{"formula": "bixbyite In2O3", "sg": "Ia-3", "case": "V_In center, net charge +2, electron spin 3/2, host In site with 6 bonds to O averaging 2.19 Å, symmetry close to C2", "xc": "r2SCAN on HSE06 geometries", "remark": "a lower, rearranged state exists; the state is in doubt; the ground state is unsure", "total spin-up minus spin-down population of the In atoms [electrons]": -0.05, "total spin-up minus spin-down population of the O atoms [electrons]": 3.05}
{"formula": "zinc-blende InP", "sg": "F-43m", "case": "vacancy of In, charge -1, spin 1, about C2v symmetry", "xc": "r2SCAN on HSE06 geometries", "remark": "a lower, rearranged state exists; the ground state is unsure", "total spin-up minus spin-down population of the In atoms [electrons]": 0.07, "total spin-up minus spin-down population of the P atoms [electrons]": 1.93}